{"compound": "γ-copper(I) chloride", "system": "-1.5% (110) biaxial strain", "method": "PBE", "energy relative to the unstrained structure [meV/atom]": 1.830, "average in-plane stress (tensile positive) [GPa]": -0.883}
{"compound": "YSc4GaN6", "space_group": "P4mm", "system": "[001] axis strained uniaxially by -1%", "method": "SevenNet-l3i5+D3(BJ) (machine-learned potential)", "energy relative to the unstrained structure [meV/atom]": 0.763, "uniaxial stress (tension positive) [GPa]": -2.247}
{"compound": "Bi3Te2Se", "space_group": "P3m1", "system": "under biaxial strain of -2.4% in the (0001) plane, other dimensions fixed", "method": "GFN1-xTB (tight binding)", "energy relative to the unstrained structure [meV/atom]": 16.42, "average in-plane stress (tensile positive) [GPa]": -3.923}
{"compound": "Ge2SbPO", "space_group": "Cm", "system": "-1.5% (100) biaxial strain", "method": "LDA", "energy relative to the unstrained structure [meV/atom]": 3.964, "average in-plane stress (tensile positive) [GPa]": -2.083}
{"compound": "ScAlNb2O8", "space_group": "C222", "system": "under biaxial strain of +3.6% in the (010) plane, other dimensions fixed", "method": "r2SCAN", "energy relative to the unstrained structure [meV/atom]": 43.07, "average in-plane stress (tensile positive) [GPa]": 14.56}
{"compound": "WMoSe3Te", "system": "nanosheet, uniaxial strain of -1.5% parallel to the shortest primitive vector", "method": "PBEsol", "energy relative to the unstrained structure [meV/atom]": 2.815, "uniaxial membrane stress (negative in compression) [N/m]": -1.809}
{"compound": "hcp silver", "system": "+0.75% (0001) biaxial strain", "method": "EAM (force field)", "energy relative to the unstrained structure [meV/atom]": 1.133, "average in-plane stress (tensile positive) [GPa]": 1.385}
{"compound": "wurtzite-derived magnesium germanium nitride", "system": "+3% (001) biaxial strain", "method": "PET-OMat-S (machine-learned potential)", "energy relative to the unstrained structure [meV/atom]": 20.02, "average in-plane stress (tensile positive) [GPa]": 8.399}
{"compound": "γ-germanium telluride", "system": "[001]–[010] shear strain: +2.25%", "method": "LDA", "remark": "doubtful", "energy relative to the unstrained structure [meV/atom]": 3.466, "shear stress [GPa]": 1.770}
{"compound": "4H-zinc sulfide", "system": "under biaxial strain of +1.6% in the (0001) plane, other dimensions fixed", "method": "PET-OMat-S+D3(BJ) (machine-learned potential)", "energy relative to the unstrained structure [meV/atom]": 5.388, "average in-plane stress (tensile positive) [GPa]": 2.707}
{"compound": "WC-type CrC", "space_group": "P-6m2", "system": "-3% biaxial strain in the (0001) plane", "method": "MACE-MPA-0 (machine-learned potential)", "energy relative to the unstrained structure [meV/atom]": 35.76, "average in-plane stress (tensile positive) [GPa]": -26.34}
{"compound": "R-phase bismuth ferrite", "system": "+2.4% (0001) biaxial strain", "method": "PET-OMat-S (machine-learned potential)", "energy relative to the unstrained structure [meV/atom]": 13.06, "average in-plane stress (tensile positive) [GPa]": 6.499}
{"compound": "α-TiNBr", "space_group": "Pmmn", "system": "-4.5% uniaxial strain along [001]", "method": "PBE+D2", "energy relative to the unstrained structure [meV/atom]": 5.660, "uniaxial stress (tension positive) [GPa]": -2.339}
{"compound": "Cu5NiSn2", "space_group": "Amm2", "system": "-3% (010) biaxial strain", "method": "PBEsol", "remark": "doubtful", "energy relative to the unstrained structure [meV/atom]": 11.34}
{"compound": "W4S3Se5", "space_group": "Cm", "system": "uniaxially strained by +3% along [010], zero transverse strain", "method": "PBE+D3(BJ)", "energy relative to the unstrained structure [meV/atom]": 10.42, "uniaxial stress (tension positive) [GPa]": 5.852}
{"compound": "delafossite LaCuO2", "system": "+0.75% (0001) biaxial strain", "method": "PBE", "energy relative to the unstrained structure [meV/atom]": 1.060, "average in-plane stress (tensile positive) [GPa]": 1.198}
{"compound": "CdZnMn4O8", "space_group": "F222", "system": "+1.5% (001) biaxial strain", "method": "MACE-MPA-0 (machine-learned potential)", "remark": "doubtful", "energy relative to the unstrained structure [meV/atom]": 2.943, "average in-plane stress (tensile positive) [GPa]": 2.567}
{"compound": "W5GeSi9", "space_group": "Imm2", "system": "-3.6% uniaxial strain along [010], other dimensions held", "method": "PBEsol", "remark": "doubtful", "energy relative to the unstrained structure [meV/atom]": 25.07}
{"compound": "ZrN", "space_group": "P63/mmc", "system": "+2.25% biaxial strain in the (10-10) plane, other dimensions held", "method": "PET-OMat-S (machine-learned potential)", "energy relative to the unstrained structure [meV/atom]": 20.07, "average in-plane stress (tensile positive) [GPa]": 11.25}
{"compound": "ZrNbN2", "space_group": "P4/mmm", "system": "uniaxially strained by -3% along [110], zero transverse strain", "method": "PET-OMat-S (machine-learned potential)", "energy relative to the unstrained structure [meV/atom]": 19.16, "uniaxial stress (tension positive) [GPa]": -18.86}
{"compound": "C5Si7", "space_group": "P3m1", "system": "[1-100]–[0001] shear strain: +5.4%", "method": "Tersoff (force field)", "energy relative to the unstrained structure [meV/atom]": -86.05, "shear stress [GPa]": 6.050}
{"compound": "Sr2ZrTiO6", "space_group": "I4/m", "system": "[001] axis strained uniaxially by -1%", "method": "PBEsol", "energy relative to the unstrained structure [meV/atom]": 1.181, "uniaxial stress (tension positive) [GPa]": -3.041}
{"compound": "SnSi4C5", "space_group": "I-4m2", "system": "-0.75% (100) biaxial strain", "method": "PET-MAD-S 1.6 (machine-learned potential)", "energy relative to the unstrained structure [meV/atom]": 1.981, "average in-plane stress (tensile positive) [GPa]": -3.743}
{"compound": "In3AlO6", "space_group": "R3", "system": "+2.4% (0001) biaxial strain", "method": "PBE", "energy relative to the unstrained structure [meV/atom]": 14.13, "average in-plane stress (tensile positive) [GPa]": 7.933}